Zr3AlC (space group Cmcm), neutral C vacancy (VC), 30-atom cell / r2SCAN+SOC / density of states N(E) averaged over approximately E_F ± 0.4 eV: 0.703 states/eV per atom
Ti4Fe2Ir4Pd2ZnGa3 (space group Fmm2) / HISS / density of states N(E) averaged over approximately E_F ± 0.4 eV: 0.282 states/eV per atom / spin polarization near the Fermi level: 24.05 % / largest local magnetic moment (spin contribution): 2.729 μB